DFT results

crystal  case  functional  remark  intrinsic activation energy of the surface step, from the adsorbed reactant [eV]  transition-state energy relative to the gas-phase reactant [eV]
reaction Ti(N(CH3)2)2Cl2* → Ti(N(CH3)2)Cl2* + N(CH3)2* on Si-terminated C54-TiSi2(111) precovered with 13.9 H per nm²  supercell area of 1.36 nm²  rev-vdW-DF2  this method missed its lab check on clean surfaces' barriers; the surface itself rearranges; the layer rearranges into a higher form than its reference, and a lower one may exist; may include a further rebuilding of the surface; getting through the layer probably has a higher barrier  0.31  -0.36